According to HSE06 ΔSCF on r²SCAN geometries, the La_Sr–V_Ti pair in tetragonal strontium titanium trioxide [No. 140] (charge -3, atom: O with 1 Ti at 1.80 Å, 1 La at 2.51 Å and 3 Sr at 2.52 to 2.84 Å, 2.1 Å from the defect) (remark: such values missed their lab check) has an O 1s BE shift referenced to the same crystallographic site in the pristine host of -0.50 eV and a ΔEB(O 1s) relative to the perfect-crystal O site average of -0.50 eV.
According to LDA on PBEsol geometries, randomly located zirconium vacancy defects (V_Zr) in tetragonal dizirconium silicide [No. 140] (defect concentration 9% on the Zr sublattice, 6.2 per 100 sites overall, FM starting configuration) (remark: from only one cell; not fully relaxed; relaxed without spin) has an average magnitude of the atomic magnetic moments of 0.00 μB and a maximum absolute atomic magnetic moment of 0.00 μB.